Si(100)-(2×1):H with one H per dimer atom, etch step (*O)(*Si)(*SiH)SiF + HF(g) + H2O(g) → (*Si)(*SiH)SiF2···*OH + H2O(g) (HF adding across the Si-O back bond, with H2O as the proton's relay; O inserted in one of its back bonds), 1.18 nm² cell by r2SCAN+rVV10 → vibrational zero-point correction to ΔE‡ with respect to the pre-reaction adsorption complex -0.03 eV, change in zero-point energy from the separated reactants to the transition state 0.14 eV, zero-point energy correction to the co-adsorption energy of the two reactant molecules 0.17 eV, change in zero-point energy from isolated reactants to isolated products 0.10 eV